| Formula | Space group | Case | Method | Remark | Result |
|---|---|---|---|---|---|
| IrMo3 | Pm-3n, cubic | -0.75% biaxial strain in the (110) plane | PBEsol | - | density of electronic states g(E) within roughly 0.2 eV on either side of the Fermi level 1.165 states/eV per atom; total energy per atom referenced to zero strain 2.498 meV/atom; average in-plane normal stress (+ tensile, − compressive) -3.410 GPa |
| Pb3Ag | P6_3/mmc, hexagonal | - | LDA | - | density of electronic states g(E) within roughly 0.2 eV on either side of the Fermi level 0.432 states/eV per atom |
| Al2Co | P-3m1, trigonal | at 4 GPa | PBE | - | density of electronic states g(E) within roughly 0.2 eV on either side of the Fermi level 0.588 states/eV per atom; spin polarisation of the electronic states near the Fermi level -2.62 %; maximum local spin moment 0.461 μ_B |
| TiH2 | Fm-3m, cubic | on the lattice of ZrH2 | rSCAN | - | density of electronic states g(E) within roughly 0.2 eV on either side of the Fermi level 0.718 states/eV per atom; mean carrier speed at the Fermi energy 1.675 10⁵ m/s |
| WC-type NbN | - | at 12 GPa | PBE | - | density of electronic states g(E) within roughly 0.2 eV on either side of the Fermi level 0.114 states/eV per atom |
| La2Ag4TlCd | P4/mmm | - | WC+SOC | - | density of electronic states g(E) within roughly 0.2 eV on either side of the Fermi level 0.695 states/eV per atom |
| ScTe | P63/mmc | +3% uniaxial strain along [0001], other dimensions held | PBEsol | doubtful: the average over energy may be far from the value at the Fermi level itself, and can even change the other way | density of electronic states g(E) within roughly 0.2 eV on either side of the Fermi level 0.611 states/eV per atom |
| MoNi | P4/mmm | - | r²SCAN+rVV10 | - | density of electronic states g(E) within roughly 0.2 eV on either side of the Fermi level 1.052 states/eV per atom; mean carrier speed at the Fermi energy 3.972 10⁵ m/s |
| ordered Hf0.5Ti0.5Ge | Cmmm, orthorhombic | +1.5% uniaxial strain along [010] | vdW-DF-C09 | - | density of electronic states g(E) within roughly 0.2 eV on either side of the Fermi level 0.464 states/eV per atom; total energy per atom referenced to zero strain 1.526 meV/atom; axial stress under uniaxial loading (tensile positive) 1.649 GPa |
| Hf4C3N | Pm-3m, cubic | - | LDA | - | density of electronic states g(E) within roughly 0.2 eV on either side of the Fermi level 0.174 states/eV per atom |
| NbTaCN | R3m, rhombohedral | -2% biaxial strain in the (10-10) plane | PBE | - | density of electronic states g(E) within roughly 0.2 eV on either side of the Fermi level 0.299 states/eV per atom; mean carrier speed at the Fermi energy 7.712 10⁵ m/s; total energy per atom referenced to zero strain 17.03 meV/atom; average in-plane normal stress (+ tensile, − compressive) -12.37 GPa |
| V3Se4 | C2/m, monoclinic | +2% biaxial strain in the (001) plane | LDA | - | density of electronic states g(E) within roughly 0.2 eV on either side of the Fermi level 0.585 states/eV per atom; spin polarisation of the electronic states near the Fermi level 10.03 %; maximum local spin moment 1.611 μ_B |
| Ag6RhIr | P-6m2, hexagonal | - | vdW-DF2 | - | density of electronic states g(E) within roughly 0.2 eV on either side of the Fermi level 0.821 states/eV per atom |
| Al2WTi | Pmmm, orthorhombic | - | r2SCAN | - | density of electronic states g(E) within roughly 0.2 eV on either side of the Fermi level 0.462 states/eV per atom; mean carrier speed at the Fermi energy 4.571 10⁵ m/s |
| RuBiO3 | R3m, rhombohedral | on the lattice of BiAlO3 | r²SCAN+rVV10 | - | density of electronic states g(E) within roughly 0.2 eV on either side of the Fermi level 0.381 states/eV per atom; spin polarisation of the electronic states near the Fermi level -81.98 % |
| Zn2Mg6CN | P4/mmm, tetragonal | +1.6% biaxial strain in the (100) plane | PBE | - | density of electronic states g(E) within roughly 0.2 eV on either side of the Fermi level 0.330 states/eV per atom; total energy per atom referenced to zero strain 3.076 meV/atom; average in-plane normal stress (+ tensile, − compressive) 1.892 GPa |